Calculated properties

* 4H-SiC (P63mc), Au on Si's site, 4H polytype, charge +1, spin 1, on the hexagonal site of Si, about Cs symmetry, nucleus: Si with 4 C at 1.86 to 1.89 Å, 3.78 Å from the atom with the most spin, mean of 2 alike: HSE06 (remark: the ground state is unsure) integrated spin magnetization in the atom's Voronoi volume 0.011 electrons, s-projected spin magnetization within the atom's PAW sphere -0.002 electrons, net p-electron spin within the atom's projector augmented-wave sphere -0.005 electrons, d-projected spin magnetization within the atom's PAW sphere 0.009 electrons
* monoclinic hafnium(IV) oxide, defect pair of C at the O position and Ti at the Hf position, charge -1, spin 1/2, on the O site with 4 Hf at a mean 2.20 Å, about C1 symmetry, nucleus: Hf with 6 O at 2.03 to 2.28 Å and 1 C at 2.25 Å, 2.25 Å from the atom with the most spin: DD-PBE0 on HSE06 geometries (remark: this charge is never the stable one) integrated spin magnetization in the atom's Voronoi volume 0.024 electrons
* A-type lanthanum sesquioxide, Sc at the La position, charge +1, spin 1/2, about Cs symmetry, nucleus: La with 7 O at 2.33 to 2.77 Å, 2.77 Å from the atom with the most spin, mean of 2 alike: PBEsol on HSE06 geometries integrated spin magnetization in the atom's Voronoi volume -0.005 electrons
* rutile tin(IV) oxide, S at the O position, charge +1, spin 1/2, about C2v symmetry, nucleus: Sn with 5 O at 1.91 to 2.08 Å and 1 S at 2.36 Å, 2.36 Å from the atom with the most spin: PBEsol on HSE06 geometries (remark: this charge is never the stable one) integrated spin magnetization in the atom's Voronoi volume -0.004 electrons
* rutile titanium(IV) oxide, Re at the Ti position, charge 0, spin 3/2, about D2h symmetry, nucleus: Re with 6 O at 2.00 Å, part of the defect and with the most spin: r²SCAN on HSE06 geometries integrated spin magnetization in the atom's Voronoi volume 2.004 electrons
* HfZrO4 (Pc), W on Hf's site next to a vacancy of O, polar orthorhombic phase, Hf and Zr in alternate (001) planes, charge 0, spin 1, on the O site with 2 Hf and 2 Zr at a mean 2.19 Å, about C1 symmetry, nucleus: Zr with 6 O at 2.07 to 2.21 Å, 3.33 Å from the atom with the most spin: DD-PBE0 on HSE06 geometries integrated spin magnetization in the atom's Voronoi volume -0.024 electrons
* diamond-cubic Ge (Fd-3m), Co on Ge's site, at the measured lattice, charge 0, spin 1/2, about C3v symmetry, nucleus: Ge with 4 Ge at 2.44 to 2.46 Å, 3.99 Å from the atom with the most spin, mean of 3 alike: HSE06 (remark: may be spin-contaminated) integrated spin magnetization in the atom's Voronoi volume -0.002 electrons, s-projected spin magnetization within the atom's PAW sphere 0.002 electrons, net p-electron spin within the atom's projector augmented-wave sphere -0.006 electrons
* β-trisilicon tetranitride, defect pair of C at the Si position and Ti at the Si position, charge -1, spin 1/2, about Cs symmetry, nucleus: Si with 4 N at 1.68 to 1.76 Å, 3.01 Å from the atom with the most spin, mean of 2 alike: r²SCAN on HSE06 geometries integrated spin magnetization in the atom's Voronoi volume 0.012 electrons
* GaN (gallium mononitride), defect pair of Mn at the Ga position and a N self-interstitial, charge +1, spin 2, about Cs symmetry, nucleus: Mn with 5 N at 1.83 to 2.03 Å, part of the defect and with the most spin: DD-PBE0 on HSE06 geometries (remark: a state with opposed spins is lower; not HSE06's ground state) integrated spin magnetization in the atom's Voronoi volume 3.078 electrons
* monoclinic ZrO2 (P21/c), Cl on O's site next to Nb on Zr's site, charge 0, spin 1, on the O site with 3 Zr at a mean 2.09 Å, about C1 symmetry, nucleus: Nb with 6 O at 2.11 to 2.24 Å and 1 Cl at 2.36 Å, part of the defect and with the most spin: DD-PBE0 on HSE06 geometries integrated spin magnetization in the atom's Voronoi volume 1.415 electrons
* InGaZnO₄ (indium gallium zinc oxide) (P2/m, no. 10), defect pair of Hf at the In position and an In monovacancy, Ga and Zn ordered in rows, charge -1, spin 1/2, on the In site with 6 O at a mean 2.19 Å and the In site with 6 O at a mean 2.19 Å, about C1 symmetry, nucleus: In with 6 O at 2.11 to 2.26 Å, 3.99 Å from the atom with the most spin: DD-PBE0 on HSE06 geometries integrated spin magnetization in the atom's Voronoi volume 0.000 electrons
* HfSiO4 (I41/amd), F on O's site next to interstitial H, charge -1, spin 1/2, about C1 symmetry, nucleus: Si with 1 H at 1.47 Å, 3 O at 1.65 to 1.67 Å and 1 F at 1.98 Å, 3.59 Å from the atom with the most spin: PBEsol on HSE06 geometries (remark: this charge is never the stable one) integrated spin magnetization in the atom's Voronoi volume 0.022 electrons
* diamond (carbon), defect pair of a Be substitutional and a Mg substitutional, charge -1, spin 1/2, about Cs symmetry, nucleus: C with 3 C at 1.49 to 1.51 Å and 1 Mg at 1.94 Å, 2.83 Å from the atom with the most spin, mean of 2 alike: r²SCAN on HSE06 geometries integrated spin magnetization in the atom's Voronoi volume 0.104 electrons
* Si (elemental silicon), defect pair of an Au substitutional and an interstitial Mn atom, charge +1, spin 3/2, about C3v symmetry, nucleus: Si with 4 Si at 2.35 to 2.42 Å and 1 Mn at 2.77 Å, 2.77 Å from the atom with the most spin, mean of 3 alike: PBEsol on HSE06 geometries (remark: may be spin-contaminated; sensitive to the k-mesh) integrated spin magnetization in the atom's Voronoi volume 0.031 electrons
* MgO (magnesium monoxide), Fe at the Mg position, charge -1, spin 3/2, about D2h symmetry, nucleus: Fe with 6 O at 2.22 to 2.23 Å, part of the defect and with the most spin: HSE06 integrated spin magnetization in the atom's Voronoi volume 2.855 electrons, s-projected spin magnetization within the atom's PAW sphere 0.009 electrons, net p-electron spin within the atom's projector augmented-wave sphere 0.009 electrons, d-projected spin magnetization within the atom's PAW sphere 2.809 electrons
* zinc blende SiGe, Ag at the Si position, an ordered alloy, charge +1, spin 1, about Cs symmetry, nucleus: Si with 4 Ge at 2.37 to 2.40 Å, 4.72 Å from the atom with the most spin, mean of 2 alike: DD-PBE0 on HSE06 geometries integrated spin magnetization in the atom's Voronoi volume 0.037 electrons
* α-quartz SiO2 (P3221), Zr on Si's site next to interstitial F, charge 0, spin 1/2, about C1 symmetry, nucleus: Si with 4 O at 1.61 to 1.63 Å, 3.53 Å from the atom with the most spin: PBEsol on HSE06 geometries integrated spin magnetization in the atom's Voronoi volume 0.000 electrons
* GaAs (gallium monoarsenide), defect pair of Zn at the Ga position and an As monovacancy, charge -1, spin 1/2, about Cs symmetry, nucleus: Ga with 4 As at 2.45 to 2.46 Å, 4.14 Å from the atom with the most spin, mean of 2 alike: HSE06 (remark: this charge is never the stable one) integrated spin magnetization in the atom's Voronoi volume 0.028 electrons, s-projected spin magnetization within the atom's PAW sphere 0.009 electrons, net p-electron spin within the atom's projector augmented-wave sphere 0.012 electrons, d-projected spin magnetization within the atom's PAW sphere 0.003 electrons
* alpha-Al2O3 (R-3c), Y on Al's site next to interstitial H, charge 0, spin 1/2, about C1 symmetry, nucleus: Al with 6 O at 1.87 to 1.97 Å and 1 H at 1.91 Å, 1.91 Å from the atom with the most spin: HSE06 (remark: this charge is never the stable one) integrated spin magnetization in the atom's Voronoi volume 0.004 electrons, s-projected spin magnetization within the atom's PAW sphere -0.003 electrons, d-projected spin magnetization within the atom's PAW sphere 0.006 electrons
* alpha-quartz germanium(IV) oxide, defect pair of P at the Ge position and Y at the Ge position, charge +1, spin 1/2, about C1 symmetry, nucleus: Y with 6 O at 2.04 to 3.00 Å, part of the defect, 2.48 Å from the atom with the most spin: PBEsol on HSE06 geometries (remark: a lower, rearranged state exists) integrated spin magnetization in the atom's Voronoi volume -0.009 electrons
* GaP (gallium monophosphide), defect pair of S at the P position and S at the P position, charge +1, spin 1/2, about C2v symmetry, nucleus: P with 4 Ga at 2.35 to 2.36 Å, 9.75 Å from the atom with the most spin, mean of 2 alike: r²SCAN on HSE06 geometries (remark: this charge is never the stable one) integrated spin magnetization in the atom's Voronoi volume 0.007 electrons
* wurtzite AlN (P63mc), Li on Al's site next to Si on Al's site, charge 0, spin 1/2, about C1 symmetry, nucleus: Si with 4 N at 1.71 to 1.80 Å, part of the defect, 3.78 Å from the atom with the most spin: DD-PBE0 on HSE06 geometries integrated spin magnetization in the atom's Voronoi volume 0.000 electrons